Computed values

PBEsol run on ordered Cd0.25Zn0.75S in P3m1, #156 finished: B_0 = 72 GPa